DFT results

| Crystal | System | Method | Remark | ⁶⁷Zn NQCC (C_Q) [MHz] |
|---|---|---|---|---|
| amorphous InGaZnO4 of low density (5.24 g/cm³) | Zn atom (bonded to 4 O; 3.60 Å from the defect) at interstitial H (charge +1; as a hydroxyl; nearest metals Ga at 2.4 Å, Zn at 2.4 Å, In at 3.1 Å, Ga at 3.3 Å and Ga at 3.3 Å) | HSE06 on r2SCAN geometries | such values missed their lab check; a learned potential made the glass; the sign means little, as η is near 1 | -23.2 |
| amorphous In-Ga-Zn-O (In:Ga:Zn = 3:1:2) | Zn atom (bonded to 4 O at 1.96 to 2.10 Å), non-defective cell, melt-quench realization 4 | r2SCAN with semicore states | such values missed their lab check; a learned potential made the glass | -23.9 |